Calculated properties

Calculations on CuO (#131) with PET-MAD-S 1.6 (machine-learned potential) yield a lowest optical phonon at the zone centre (negative if imaginary) of 170.8 cm⁻¹.

With GAM, we obtain for ScMg$_{3}$AlO$_{6}$ (#160) a mean electron effective mass of 0.45 m_e.

Calculations on AuPdIn2 (Pm) with r²SCAN+SOC yield a density of states within about 0.2 eV of the Fermi level of 0.400 states/eV per atom.

With PBEsol, we obtain for ordered Hf$_{0.5}$Ti$_{0.5}$Ge$_{2}$ (#38) (+1.2% biaxial strain in the (001) plane) a lowest optical phonon at the zone centre (negative if imaginary) of 90.16 cm⁻¹.